GGA-PBEsol gives Ti2NbAl5 (Pmm2) a K$_0$ of 124 GPa.

HSE06 gives HfAgCu (I4mm, tetragonal) a K$_0$ of 128 GPa.